Task: estimate the TASK result for YCuPb intermetallic (P63/mmc).
Answer: density of states within about 0.2 eV of the Fermi energy 0.235 states/eV per atom

Q: What does PBEsol give for hafnium niobium indium carbide (HfNbInC) (P-3m1)?
A: The ΔHf is -0.64 eV atom⁻¹.

Task: estimate the r²SCAN+rVV10 result for C16 Co3 Cr1 N1 O14 (P21/m).
Answer: mean atomic volume 14.8 Å^3/atom

Task: estimate the WC result for RhFe7 intermetallic (Fm-3m) (in the unit cell of RhNi7).
Answer: density of states within about 0.2 eV of the Fermi energy 1.613 states/eV per atom, spin polarization near the Fermi level 21.50 % and largest atomic spin magnetic moment 1.250 Bohr magnetons

Q: What does PBEsol give for Fe2PtNi5 intermetallic (Cmmm)?
A: The mean atomic volume is 11.3 Å^3/atom.

When Sb2Te3 (trigonal, R-3m) is measured, the refractive index is 9.
Q: What does LDA give for Sb2Te3 (I41md)?
A: The reflectance (589 nm) is 59.66 %, the optical constant n at 589 nm is 4.485, the optical constant k at λ = 589 nm is 3.792, the optical constant n at 193 nm is 1.036 and the optical constant k at λ = 193 nm is 1.697.

Q: What does r2SCAN give for Sr2NiO3F (P4/nmm)?
A: The mean atomic volume is 13.3 Å^3/atom.

Task: estimate the SevenNet-l3i5 (machine-learned potential) result for chromium gallium phosphide (Cr6GaP) (Pm-3).
Answer: aggregate compressional wave velocity VP 6.989 km/s, transverse wave speed cT in a polycrystalline solid 3.067 km/s and Debye temperature (elastic) 455.9 K

Task: estimate the PET-MAD-S 1.6 (machine-learned potential) result for rubidium radium fluoride (RbRaF6) (Pm-3).
Answer: mean atomic volume 15.6 Å^3/atom

Task: estimate the PET-MAD-S 1.6 (machine-learned potential) result for Ba2Cu2STeF2 (P4mm).
Answer: wavenumber of the lowest-lying optical phonon at the Brillouin zone centre (negative if imaginary) 31.44 cm⁻¹

Q: What does HISS give for EuPt4Ag intermetallic (F-43m) (remark: not the ground state; doubtful)?
A: The density of states within about 0.2 eV of the Fermi energy is 0.451 states/eV per atom.

Task: estimate the MS-PBEl result for cesium tantalum selenide (Cs3TaSe4) (I-42m).
Answer: theoretical direct gap Eg,dir 2.587 eV

Q: What does LDA give for Ni6Ga2Al intermetallic (C2/m)?
A: The density of states within about 0.2 eV of the Fermi energy is 0.781 states/eV per atom.

Q: What does AM05 give for Zr2FeAu intermetallic (Pmc21)?
A: The density of states within about 0.2 eV of the Fermi energy is 0.928 states/eV per atom.

Task: estimate the HSE06 result for NaSbTe2 (P1) (P1 order with 58% unlike pairs).
Answer: mean atomic volume 32.6 Å^3/atom

Q: What does OFR2 give for Ni4In3Sn2Sb (P3m1)?
A: The ΔHf is -0.19 eV atom⁻¹.